DFT results

At the MACE-MPA-0 (machine-learned potential) level, a neutral O vacancy defect ($\mathrm{Vac_{O}}$) (next to 2 Hf) in pyrochlore europium hafnate (44-atom cell, from the pure elements) shows an E$_{form}$ of 1.5 eV.
According to PET-OMAD-S (machine-learned potential), a neutral Rh interstitial ($\mathrm{Rh_{i}}$) in tetragonal As$_3$Ca$_2$Rh$_4$Ti (space group P$\bar{4}$m2, #115) (30-atom cell, from the pure elements) has an E$_{form}$ of 1.5 eV.
According to DFT-r2SCAN, a neutral Sn-on-In antisite in BaPt2InSn (space group P-1) (30-atom cell, from the pure elements) has an E$_{form}$ of -0.2 eV.
According to DFT-PBEsol, a neutral Pd-on-Au antisite in Pd9Au2Zn (space group P4/mmm) (24-atom cell, from the pure elements) (remark: doubtful) has an E$_{form}$ of 0.2 eV.
At the r2SCAN+D3(BJ) level, a neutral interstitial Ar atom ($\mathrm{Ar_{i}}$) in trigonal BrH$_2$I$_3$Y$_2$ (space group P3m1, #156) (32-atom cell, from the pure elements) shows an E$_{form}$ of 1.8 eV.
At the r2SCAN+rVV10 level, a neutral P interstitial ($\mathrm{P_{i}}$) in trigonal ordered In$_{0.5}$Ga$_{0.5}$P$_{0.25}$Sb$_{0.75}$ (space group P3m1, #156) (32-atom cell, from the pure elements) (remark: doubtful) shows an E$_{form}$ of 2.3 eV.
At the DFT-r2SCAN level, a neutral N vacancy defect ($\mathrm{Vac_{N}}$) (site 3 of 6) in monoclinic AlGa$_2$N$_3$ (space group Pm, #6) (24-atom cell, from the pure elements) shows an E$_{form}$ of 4.3 eV.
At the DFT-r2SCAN level, a neutral Cs vacancy defect ($\mathrm{Vac_{Cs}}$) (16-fold site) in rhombohedral BeCs$_4$P$_2$ (space group R$\bar{3}$m, #166) (28-atom cell, from the pure elements) shows an E$_{form}$ of 1.7 eV.
According to DFT-PBEsol, a neutral Si vacancy defect ($\mathrm{Vac_{Si}}$) (site 1 of 8) in rhombohedral ordered Si$_{0.5}$Ge$_{0.5}$ (space group R3m, #160) (48-atom cell, Si-rich) (remark: doubtful) has an E$_{form}$ of 2.1 eV.
According to DFT-HSE06, a neutral Sb vacancy defect ($\mathrm{Vac_{Sb}}$) (site 4 of 4) in orthorhombic ordered In$_{0.875}$Al$_{0.125}$Sb (space group Amm2, #38) (32-atom cell, from the pure elements) (remark: doubtful: it includes the strain energy of another functional's geometry) has an E$_{form}$ of 3.2 eV.
According to DFT-HSE06, a neutral interstitial H atom ($\mathrm{H_{i}}$) in orthorhombic FeMn$_2$Ni$_8$Pd (space group Amm2, #38) (24-atom cell, from the pure elements) (remark: doubtful: it includes the strain energy of another functional's geometry) has an E$_{form}$ of 0.1 eV.
According to MACE-MPA-0 (machine-learned potential), neutral antisite Sc on the Bi sublattice ($\mathrm{Sc_{Bi}}$) in hexagonal BiP$_2$Sc$_3$ (space group P6$_3$/mmc, #194) (36-atom cell, from the pure elements) has an E$_{form}$ of 2.1 eV.